Simulation summary

Q: What does HISS+SOC give for AsCs2F6Rb (#225)?
A: The calculated lowest direct band-gap energy E_dir is 6.479 eV.

Q: What does HSE06 give for a (001) slab of BiIn2Te (#63) (slab thickness = 12.4 Å)?
A: The calculated lowest direct band-gap energy E_dir is 0.350 eV.

Task: estimate the HSE06@PBE result for Al2B3GaN6 (#157).
Answer: calculated lowest direct band-gap energy E_dir 5.527 eV

Q: What does HSE06 give for a (100) slab of BrSbSr2 (#141) (slab thickness = 9.7 Å)?
A: The calculated lowest direct band-gap energy E_dir is 1.699 eV.

Q: What does HSE12s give for Ga2Se5 (#12)?
A: The calculated lowest direct band-gap energy E_dir is 2.364 eV and the directional harmonic mean hole mass ⟨1/m_h*⟩⁻¹ is 0.452 m_0.

Q: What does N12-SX give for BeCd4SSe4 (R3m)?
A: The calculated lowest direct band-gap energy E_dir is 1.832 eV.

Q: What does HISS give for Na2MgSnSe4 (I-4)?
A: The calculated lowest direct band-gap energy E_dir is 3.062 eV and the directional harmonic mean hole mass ⟨1/m_h*⟩⁻¹ is 0.647 m_0.

Task: estimate the HISS result for a (11-20) slab of As2HgK2Na2 (#166) (slab thickness = 5.3 Å).
Answer: calculated lowest direct band-gap energy E_dir 1.534 eV